DFT results

Within r2SCAN+rVV10, K2BaThS4 (P2/m, monoclinic) is found to have an electron mass parallel to the b-axis of 0.57 m_e, an electron effective mass along [101] of 0.65 m_e and an electron effective mass along [10−1] of 2.3 m_e. Au3Zn2 (Fdd2) was studied in DFT (r2SCAN), where its per-atom electron population of the occupied Au(5d) states equals 9.8, its centre of gravity of the occupied Au 5d states with respect to the Fermi energy equals -4.86 eV, its per-atom electron population of the occupied Zn(3d) states equals 10 and its centre of gravity of the occupied Zn 3d states with respect to the Fermi energy equals -7.70 eV. C5H2S4 (P212121, orthorhombic) was studied in hybrid DFT (HSE06), where its computed direct gap Eg^dir equals 2.82 eV and its bandgap calculated with spin–orbit coupling (SOC) equals 2.45 eV. Within r2SCAN+rVV10 shifted to the HSE06 gap, Rb3NbPo4 (I-43m, cubic) is found to have a direct-transition absorption coefficient α(589 nm) of 14 per μm and a theoretical maximum power conversion efficiency of a 0.5 μm thick solar cell from direct absorption of 32.2 %.